carbon (Fd-3m), slip by 1/2[1-10] on the (111) plane, in the shuffle set, under 2% compressive biaxial strain in the plane
functional: LDA on r2SCAN geometries
remark: not checked against measurements
γus (normal relaxation only): 10191 mJ/m²

P21/c monoclinic phase of HfO₂ with Ti dopants occupying 12.5% of cation sites, clamped to the polar phase's (001) plane at 0% biaxial strain, in its own lowest orientation, one quasi-random Hf28Ti4O64 cell
functional: DFT (r2SCAN)
remark: not checked against measurements
computed band-gap energy (counting any defect levels): 3.38 eV

CH₃C(ads) layer on HfSi(210) (Si-term., b < c < a), 1.07 nm² cell
functional: rev-vdW-DF2
Φ(θ = 0.9 nm⁻²): 4.19 eV
adsorbate Bader charge, averaged over the adlayer, at 0.9 adsorbates/nm²: -1.48 e
Φ(θ = 1.9 nm⁻²): 4.04 eV
adsorbate Bader charge, averaged over the adlayer, at 1.9 adsorbates/nm²: -1.48 e
Φ(θ = 3.7 nm⁻²): 3.62 eV
adsorbate Bader charge, averaged over the adlayer, at 3.7 adsorbates/nm²: -1.50 e

monoclinic hafnium oxide, Sr–H defect pair (Sr_Hf–Hᵢ), net spin 1 μB at charge 0 and 0 μB at charge -1
functional: DD-r2SCAN
remark: one charge is never the lowest (negative U); such barriers missed their lab check, and real ones can be far lower
classical electron capture barrier at charge 0 from the configuration coordinate diagram: 1.51 eV

gas-phase atomization of ICl to I + Cl
functional: B2GP-PLYP-D3(BJ)//ωB97X-D3(BJ)
remark: not checked against measurements
D_0: 1.97 eV

reaction H₂O + Sc(OH)₂(OScF₂(H₂O))(H₂O) → ScF₂(OH)(H₂O) + Sc(OH)₃(H₂O) in water, undissociated molecules at 1 mol/L in pure water, no explicit solvent
functional: LC-ωPBE-D3(BJ)/SMD//B3LYP-D4
remark: checked against only a few measurements
ΔG of reaction (25 °C): 36.9 kJ mol⁻¹

α-alumina (R-3c), substitutional As impurity at the O site, charge 0, spin 1/2, about C2 symmetry, nucleus: O with 4 Al at 1.85 to 1.95 Å, 2.96 Å from the atom with the most spin, mean of 2 alike
functional: hybrid DFT (HSE06)
¹⁷O isotropic hyperfine coupling constant: -8.68 MHz
¹⁷O axial hyperfine parameter b with A∥ = a + 2b: -2.33 MHz
electric quadrupole interaction constant eQV_zz/h of O-17: -2.60 MHz
electric field gradient asymmetry parameter: 0.76
Voronoi spin population of the atom: 0.016 electrons
Ns↑ − Ns↓ in the atom's PAW sphere: 0.001 electrons

hydroxylated (-111) face of monoclinic-phase ZrO₂ with bridge-bonded OH at an areal density of 4.5 nm⁻², band of the O-H stretch of OH bonded to two Zr (the higher in wavenumber of 2 such; one mode per cell) at the reacting site after the step O-H* + HfCl4 → O-HfCl3* + HCl, 1.3 nm² cell
functional: r2SCAN+rVV10
remark: not checked against measurements; the product may have lower forms
infrared intensity per cell for polarization perpendicular to the surface: 13 km/mol

the aqueous equilibrium [SnCl(H2O)3]⁺ ⇌ [SnCl(OH)(H2O)2] + H⁺
functional: r2SCAN-D4/SMD//B3LYP-D4 with no outer waters and a literature proton hydration energy
remark: the same calculation in ωB97M-V/SMD missed its lab check; the method's mean absolute error on like measurements is 4.0 log units
ionisation constant pKa at 25 °C: 2.5

substitutional Zn at the Co site 0.1 Å below the Co/Si-terminated CoSi(100) surface
functional: rev-vdW-DF2
remark: this method missed its lab check on pure metals
segregation energy ΔE_seg referenced to a like site 4.3 Å beneath the surface (negative values favour this site): -1.57 eV

(0001) surface of β-Si₃N₄ with NH₂ and NH coverages of 6.0 and 6.0 nm⁻², N atom (in C6H18HfN3; bonded to 2 H and Hf; accepting an H bond from N) of the adsorbed product of the step N-Hf(NEtMe)3* + NH3 → N-Hf(NH2)(NEtMe)2* + HNEtMe (earlier: Hf(NEtMe)4 binds at N-H and loses NEtMe as HNEtMe), coverage 0.67 per nm²
functional: r2SCAN+rVV10
remark: the product may have lower forms
r(N-H): 1.01 Å
r(N-Hf): 2.10 Å
H···A contact length of the accepted hydrogen bond (D = N): 2.08 Å
height h above the top non-H atom of the adsorbate-free slab: 2.2 Å

amorphous SiO2 with 4.1 OH per nm², reaction O-H* + Ru(dmpd)2 → O-Ru(dmpd)* + Hdmpd (Ru(dmpd)2 = bis(2,4-dimethylpentadienyl)ruthenium) at a full inhibitor layer of (dimethylamino)trimethylsilane (bound by SiMe3(NMe2) + H* → SiC3H9* + C2H7N; 2.8 per nm²), 1.45 nm² cell, gas at 10 Pa
functional: transition-state theory on r2SCAN+rVV10
remark: not checked against measurements; from a constrained structure, not a true saddle; one patch of a glass that a learned potential made; the final products' energy is unknown; the slab has a lower form; with estimated vibrations
log10 of the net rate per site in s⁻¹ at 150 °C, ignoring competing reactions: -33.6
log10 of the net rate per site in s⁻¹ at 250 °C, ignoring competing reactions: -27.5
log10 of the net rate per site in s⁻¹ at 350 °C, ignoring competing reactions: -23.3

titanium (P6₃/mmc), in shear on (0001) along [1-100], other stresses relaxed
functional: DFT (r2SCAN)
remark: in r2SCAN the structure is unstable, or nearly so, even before it's strained
small-strain shear modulus: 53 GPa

W(CH₂)(CH₃)₅ on Si-terminated tetragonal WSi₂(112)
functional: rev-vdW-DF2
remark: some starts fell apart, so it may be short-lived
q_Bader(ads): -0.70 e
adsorption-induced work function shift Δφ for a surface area of 1.24 nm² per adsorbate: -0.18 eV
highest unscaled harmonic adsorbate frequency ω_max: 3047 1/cm

Rh(111) (clean surface), C atom (bonded to 2 C and N, and to Rh of the surface) of intact adsorbed aniline, coverage 1.01 per nm²
functional: RPBE ΔSCF on r2SCAN+rVV10 geometries
remark: its lab check passed, but had no case like this
C 1s BE (vs. EF, one-point calibration to experiment): 285.68 eV

InAl₇N₈ (Cm), substitutional Sb impurity at the In site, an ordered alloy
functional: hybrid DFT (HSE06)
nearest-neighbour Sb–N distance, charge state -1: 2.08 Å
Sb displacement from the ideal lattice site, charge state -1: 0.22 Å

In-Zn-O in the amorphous phase (In:Zn at. ratio 1:3), Zn atom (bonded to 4 O; 3.97 Å from the defect) at interstitial H (charge -1; as H on metal; nearest metals Zn at 1.6 Å, Zn at 1.8 Å, Zn at 1.8 Å, Zn at 2.5 Å and Zn at 3.3 Å)
functional: HSE06 on r2SCAN geometries
remark: such values missed their lab check; a learned potential made the glass; usually not the lowest form at this charge
nuclear quadrupole coupling constant C_Q of ⁶⁷Zn: 20.2 MHz

diamond cubic silicon (Fd-3m), Hf interstitial defect, charge +1, spin 3/2, about Td symmetry, nucleus: Si with 4 Si at 2.32 to 2.46 Å and 1 Hf at 2.52 Å, 2.52 Å from the atom with the most spin, mean of 4 alike
functional: PBEsol on HSE06 geometries
Voronoi spin population of the atom: 0.074 electrons

4H-SiC (P63mc) with P on 2.78% of the Si sites (1.3×10²¹ cm⁻³), periodic array of neutral dopants, site beside 4 C (quasi-cubic), at the undoped r2SCAN lattice, site symmetry 3m, no spin-orbit coupling
functional: TASK on r2SCAN geometries
remark: not checked against measurements; another form is close in energy, and other methods may prefer it
no. of mobile electrons per dopant atom: 1

an isolated pair of neutral Be and C atoms, lowest electronic state found, head-on collision, by centre-of-mass energy
functional: scalar-relativistic Hartree-Fock
remark: not checked against measurements
distance of closest approach at 1000 eV: 0.1588 Å
distance of closest approach at 3000 eV: 0.0755 Å

breithauptite (nickel antimonide), averaged over orientations, single crystal with fully diffuse surfaces
functional: r2SCAN + a Boltzmann size-effect model
remark: not checked against measurements; its bulk resistivity comes from a calculation that missed its lab check
electrical resistivity at T = 295 K for a square cross-section interconnect line with 5 nm width: 28.4 micro-ohm cm
electrical resistivity at T = 295 K for a square cross-section interconnect line with 10 nm width: 18.2 micro-ohm cm
electrical resistivity at T = 295 K for a square cross-section interconnect line with 20 nm width: 13.1 micro-ohm cm
electrical resistivity at T = 295 K for a square cross-section interconnect line with 50 nm width: 10.1 micro-ohm cm

N_i in the W(110)-electrode/amorphous HfO₂/W(110)-electrode stack with 6.2 nm⁻² of excess O, 1.3 Å from the electrode's outer plane at interface 1, 8.8×10¹³ per cm²
functional: LAK
remark: one site in one model; includes a wider rearrangement of the stack; only its sign was checked against measurements
change in electron barrier height, ΔΦB,n (positive = higher EWF): 0.12 eV

single W atom on freestanding h-BN monolayer with a 21.8° tilt grain boundary of pentagon-heptagon (5-7) pairs containing B-B bonds
functional: rev-vdW-DF2 on r2SCAN+rVV10 geometries
remark: the same calculation in r2SCAN+rVV10 missed its lab check
E_sheet + E_free atom − E_sheet+atom at the most stable site: 1.03 eV
ETS (through-sheet penetration, free atom = 0): -0.04 eV
energy at the most stable site relative to an adatom on the pristine sheet: -0.68 eV
energy relative to an adatom on the pristine sheet at the transition state for passing through: 0.31 eV

gaseous chlorodiethylaluminium (AlEt2Cl), C atom (bonded to 3 H and C; one of 2 alike), isolated molecule
functional: HSE06 ΔSCF on r2SCAN+rVV10 geometries
remark: its lab check passed, but lacked some of these elements
C 1s core ionization energy (vacuum-level reference, calibrated using one measured peak): 290.54 eV
C 1s binding energy shift relative to C bonded to 4 H in gas-phase CH₄: -0.30 eV

C14 Laves phase KAu₂, r2SCAN structure
functional: LAK + Boltzmann transport with a constant relaxation time
remark: the same calculation in r2SCAN missed its lab check on Hall coefficients for a constant mean free path
low-field Hall coefficient R0 for H ∥ a at T = 295 K: -1.38 ×10⁻¹⁰ m³/C
ordinary Hall resistivity per unit field ρH/B at 295 K for weak B along c (negative for electron-like conduction): -2.03 ×10⁻¹⁰ m³/C
ordinary ⟨RH⟩ (295 K, B → 0, orientation average): -1.59 ×10⁻¹⁰ m³/C

anatase-type TiO₂ with O-site co-doping by 1 N and 1 F per 16 formula units, lowest arrangement found, stress-free, space group Pmm2
functional: r2SCAN+rVV10
remark: not checked against measurements
max. N displacement from ideal site: 0.01 Å

one Mn dopant at a first-layer Ta lattice site of the Ta(110) slab
functional: RPBE on rescaled rev-vdW-DF2 geometries
remark: the same calculation in rev-vdW-DF2 missed its lab check on pure metals; a lower magnetic state may have been missed
substitution energy relative to an isolated Mn atom and bulk Ta: -3.16 eV

wurtzite-phase Al₀.₆₇Sc₀.₃₃N (0001) layer between two grounded Ti-terminated TiN (111) contacts, 8 cation planes thick, ordered alloy with zigzag chains of the rarer cation, rock-salt TiN strained to fit the film, abrupt single-domain model, with 2/3 N added for each outermost cation at its top interface, polarized toward the top interface
functional: r2SCAN+rVV10
remark: not checked against measurements; the electrode is strained by up to 5.6%
electron barrier shift ΔΦe at the upper interface (nonstoichiometric minus stoichiometric): -0.02 eV

Hf(NMe2)4 adsorbed on hydroxylated anatase TiO2(001), with 4.7 terminal OH per nm², coverage 0.78 per nm², intact
functional: ωB97M-V//r2SCAN+rVV10
remark: not checked against measurements; the real surface's reconstruction is left out; at best metastable, as a reacted form is lower in r2SCAN+rVV10
electronic adsorption energy ΔE_ads, exothermic negative: -2.27 eV

180° domain wall on (010) in ferroelectric orthorhombic Pca2_1 Hf₀.₅Zr₀.₅O₂ with H substituted for O at the wall, with the tetragonal pattern reversed and the polar layers in register, which is locally Pbca, cations ordered in planes that alternate along c, charge +1, defect at (0.25, 0.75, 0.25) of the non-polar parent's cell, 3-fold O site, one defect per 53 Å² of wall
functional: r2SCAN+rVV10
remark: not checked against measurements; uncorrected for its images' field, which can attract the wall
E_bind (defect–wall, positive when attractive): 0.003 eV
absolute difference in defect energy between the two domains: 0.000 eV

α-quartz germanium dioxide, vacancy–vacancy defect pair (V_O–V_O), charge -1, spin 1/2, about C2 symmetry, nucleus: O with 2 Ge at 1.73 to 1.75 Å, 3.57 Å from the atom with the most spin, mean of 2 alike
functional: DD-PBE0 on HSE06 geometries
¹⁷O isotropic hyperfine coupling constant: -5.73 MHz
¹⁷O axial hyperfine parameter b with A∥ = a + 2b: -0.33 MHz
electric quadrupole interaction constant eQV_zz/h of O-17: -7.66 MHz
Voronoi spin population of the atom: 0.005 electrons

osmium film strained to the in-plane lattice constant of bare, tantalum-terminated θ-TaN(0001)
functional: r2SCAN+rVV10
remark: this method missed its lab check on wetting; the slab's magnetism may be an artefact
ΔE per atom for adding monolayer 1 from unstrained bulk metal (< 0 for wetting): -0.03 eV
differential formation energy per atom of monolayer 2 (reference: unstrained bulk metal): 0.66 eV
differential formation energy per atom of monolayer 3 (reference: unstrained bulk metal): 0.26 eV
γ(1 ML/substrate) − γ(bare substrate), with μ_metal = E_bulk: -0.07 J/m^2
average energy per atom to desorb the whole first monolayer as free atoms: 8.60 eV